First-principles data

crystal & space group & functional & result \\
\hline
Cd3Zn2STe4 & R3m & N12 & me* 0.08 m_e \\
BrCa2F3 & Pn-3m & HSE & calculated VBM–CBM gap 6.9 eV \\